At the HISS level, SnMn₂SeS₂ in C2/m (fixed SnPt₂SeS₂ cell) shows a max. atomic spin moment ms of 4.551 Bohr magnetons. At the rVV10+SOC level, Eu₄PdCuZn₂ in P6̄m2 shows a max. atomic spin moment ms of 6.581 Bohr magnetons and a maximum absolute local orbital moment of 0.323 Bohr magnetons. At the PBEsol level, ZnMnAsO in P4/nmm (ferromagnetic alignment) shows a max. atomic spin moment ms of 3.825 Bohr magnetons, a near-Fermi-level density of states (DOS, window half-width ≈ 0.4 eV) of 0.426 states/eV per atom and a spin polarization around the Fermi energy of 42.66 %. According to PBEsol+U+SOC, Pr2O2S in P-3m1 (+1.5% biaxial strain in the (11-20) plane, other dimensions held) has a max. atomic spin moment ms of 1.851 Bohr magnetons and a maximum absolute local orbital moment of 1.977 Bohr magnetons.